First-principles data

Formula & Case & Method & Result \\
\hline
gaseous GeCl3(NMe2)⁺ & doublet, cation of: trichloro(dimethylamino)germane & ωB97X-D3(BJ) & Hirshfeld charge on the Ge atom 0.50 e; Hirshfeld charge on each Cl atom -0.02 e; Hirshfeld charge on the dimethylamido ligand 0.56 e; Hirshfeld spin population on the Ge atom 0.03; Hirshfeld spin population on each Cl atom 0.01; Hirshfeld spin population on the dimethylamido ligand 0.95 \\
gaseous GeH3(NH2)⁺ & doublet, cation of: aminogermane & ωB97X-D3(BJ) & Hirshfeld charge on the Ge atom 0.52 e; Hirshfeld charge on each lone H on the central Ge 0.01 e; Hirshfeld charge on the amido ligand 0.46 e; Hirshfeld spin population on the Ge atom 0.04; lowest Hirshfeld spin population on one lone H on the central Ge 0.01; highest Hirshfeld spin population on one lone H on the central Ge 0.04 \\
gaseous GeHMe3⁺ & doublet, cation of: trimethylgermane & ωB97X-D3(BJ) & Hirshfeld charge on the Ge atom 0.55 e; Hirshfeld charge on the lone H on the central Ge -0.01 e; least positive Hirshfeld charge on one methyl ligand 0.07 e; most positive Hirshfeld charge on one methyl ligand 0.32 e; Hirshfeld spin population on the Ge atom 0.20; Hirshfeld spin population on the lone H on the central Ge 0.02 \\
gaseous GeHF2Cl⁻ & doublet, anion of: chlorodifluorogermane & ωB97X-D3(BJ) & Hirshfeld charge on the Ge atom 0.22 e; Hirshfeld charge on the H atom -0.10 e; least positive Hirshfeld charge on one F atom -0.36 e; most positive Hirshfeld charge on one F atom -0.31 e; Hirshfeld charge on the Cl atom -0.45 e; Hirshfeld spin population on the Ge atom 0.58 \\
gaseous GeCpCl3 & name: trichloro(cyclopentadienyl)germane & ωB97X-D3(BJ) & Hirshfeld charge on the Ge atom 0.42 e; Hirshfeld charge on the cyclopentadienyl ligand -0.01 e; least positive Hirshfeld charge on one Cl atom -0.14 e; most positive Hirshfeld charge on one Cl atom -0.13 e \\
gaseous Ge(SiMe3)Cl3⁻ & doublet, anion of: trichloro(trimethylsilyl)germane & ωB97X-D3(BJ) & Hirshfeld charge on the Ge atom 0.13 e; Hirshfeld charge on the trimethylsilyl ligand -0.13 e; least positive Hirshfeld charge on one Cl atom -0.37 e; most positive Hirshfeld charge on one Cl atom -0.26 e; Hirshfeld spin population on the Ge atom 0.50; Hirshfeld spin population on the trimethylsilyl ligand 0.10 \\
gaseous GeCl2(NHMe2) & name: dichloro(dimethylamine)germanium & ωB97X-D3(BJ) & Hirshfeld charge on the Ge atom 0.22 e; Hirshfeld charge on each Cl atom -0.26 e; Hirshfeld charge on the dimethylamine ligand 0.30 e \\
gaseous GeF4(NHMe2)⁻ & doublet, in loosely held pieces, anion of: (dimethylamine)tetrafluorogermanium & ωB97X-D3(BJ) & Hirshfeld charge on the Ge atom 0.36 e; least positive Hirshfeld charge on one F atom -0.34 e; most positive Hirshfeld charge on one F atom -0.29 e; Hirshfeld spin population on the Ge atom 0.62; lowest Hirshfeld spin population on one F atom 0.04; highest Hirshfeld spin population on one F atom 0.15 \\
gaseous GeMe2Cl⁺ & singlet, cation of: chlorodimethylgermanium & ωB97X-D3(BJ) & Hirshfeld charge on the Ge atom 0.71 e; Hirshfeld charge on each methyl ligand 0.14 e; Hirshfeld charge on the Cl atom 0.02 e \\
gaseous GeMe3(vinyl) & name: trimethyl(vinyl)germane & ωB97X-D3(BJ) & Hirshfeld charge on the Ge atom 0.40 e; Hirshfeld charge on each methyl ligand -0.10 e; Hirshfeld charge on the vinyl ligand -0.12 e \\
gaseous GeBr3⁺ & singlet, cation of: tribromogermyl radical & ωB97X-D3(BJ) & Hirshfeld charge on the Ge atom 0.54 e; Hirshfeld charge on each Br atom 0.15 e \\
gaseous GeH2(tBu)⁻ & singlet, anion of: (tert-butyl)dihydridogermanium & ωB97X-D3(BJ) & Hirshfeld charge on the Ge atom -0.28 e; Hirshfeld charge on each lone H on the central Ge -0.16 e; Hirshfeld charge on the tert-butyl ligand -0.40 e \\